α-Al₂O₃ (R-3c, no. 167), Alᵢ, charge 0, spin 1/2, about C3 symmetry, nucleus: Al with 3 O at 1.80 Å and 1 Al at 2.24 Å, part of the defect, 2.42 Å from the atom with the most spin; r²SCAN on HSE06 geometries (remark: the state is in doubt); ²⁷Al CQ -25.3 MHz; net spin within the atom's Voronoi cell 0.308 electrons